First-principles data

crystal, space group, case, theory, computed bandgap [eV]
rhombohedral SrBaSbBr, R3m, -, HSE06, 1.70
rhombohedral Hg₇S₂Te₅, R3m, P = 1 GPa, HSE06, 0.00